Computed values

K<sub>3</sub>B<sub>2</sub>Ta<sub>2</sub>NbO<sub>12</sub> (space group Amm2) was studied in PBE (remark: doubtful: it includes the strain energy of another functional's geometry), where its mixing enthalpy with respect to P-62m K<sub>3</sub>B<sub>2</sub>Ta<sub>3</sub>O<sub>12</sub> and P-62m K<sub>3</sub>B<sub>2</sub>Nb<sub>3</sub>O<sub>12</sub> equals 0.038 meV per atom.